Ga5InP6 [Cm] / DFT (PBEsol) / lattice constant a 6.748 angstrom / cell length b 11.69 angstrom / lattice parameter c 6.748 angstrom